Computed values

With SevenNet-l3i5 (machine-learned potential), we obtain for Ti2Co2NiSi4 [P3m1, trigonal] a cell volume per atom of 14.1 Å³/atom.